{"compound": "clean tungsten (110) surface", "system": "reaction [C6H6N]* + TaCl5 → Cl* + [C6H6N]TaCl4* at a full inhibitor layer of aniline (bound by aniline → C6H6N* + ½ H2; 2.7 per nm²), surface cell area 1.48 nm², p = 10 Pa", "method": "transition-state theory on r²SCAN+rVV10", "remark": "not checked against measurements; an unconfirmed saddle; the product can fall back, so it assumes a further step that takes 1 s; with estimated vibrations", "log10 of the net rate per site in s⁻¹, ignoring competing reactions (250 °C)": -1.1, "log10 of the net rate per site in s⁻¹, ignoring competing reactions (400 °C)": -4.0, "log10 of the net rate per site in s⁻¹, ignoring competing reactions (550 °C)": -5.8}
{"compound": "clean ruthenium (10-10) surface", "system": "reaction [C6H5N]H* + Hf(NMe2)4 → [C6H5N]Hf(NMe2)3* + HNMe2 (Hf(NMe2)4 = tetrakis(dimethylamido)hafnium) at a full inhibitor layer of aniline (bound by aniline → C6H6N* + ½ H2; 3.3 per nm²), surface cell area 0.92 nm², p = 10 Pa", "method": "transition-state theory on rev-vdW-DF2//r²SCAN+rVV10", "remark": "not checked against measurements; crowded by its periodic images; its electronic state is in doubt; r2SCAN+rVV10's magnetism here may be an artefact; with estimated vibrations", "log10 of the net rate per site in s⁻¹, ignoring competing reactions (150 °C)": -14.4, "log10 of the net rate per site in s⁻¹, ignoring competing reactions (250 °C)": -13.0, "log10 of the net rate per site in s⁻¹, ignoring competing reactions (350 °C)": -12.0}
{"compound": "a-SiO2 with an OH site density of 4.1 sites/nm²", "system": "reaction [C4H9O3P]H* + Ru(EtCp)(dmpd) → [C4H9O3P]Ru(EtCp)* + Hdmpd (Ru(EtCp)(dmpd) = (2,4-dimethylpentadienyl)(ethylcyclopentadienyl)ruthenium) at a full inhibitor layer of butylphosphonic acid (bound by BuPO3H2 + OH* → PC4H10O3* + H2O; 3.4 per nm²), surface cell area 1.45 nm², p = 10 Pa", "method": "transition-state theory on optB88-vdW//r²SCAN+rVV10", "remark": "not checked against measurements; a higher saddle may lie on the way; an unconfirmed saddle; one patch of a glass that a learned potential made; the separated products may be too high; the slab has a lower form; with estimated vibrations", "log10 of the net rate per site in s⁻¹, ignoring competing reactions (250 °C)": -5.9, "log10 of the net rate per site in s⁻¹, ignoring competing reactions (350 °C)": -5.0}
{"compound": "clean TiN (100) facet", "system": "inhibitor layer of octylphosphonic acid (bound by OctPO3H2 → PC8H18O3* + ½ H2), supercell area 1.78 nm², surface density 0.6 molecules per nm²", "method": "r²SCAN+rVV10", "remark": "its electronic state is in doubt", "mean length of the O-Ti bonds to the surface [Å]": 2.08, "mean Bader charge of a molecule's largest adsorbed fragment [e]": -0.83, "change in the cell's dipole moment from the uninhibited surface (positive if its positive end points outward) [e Å]": 0.02}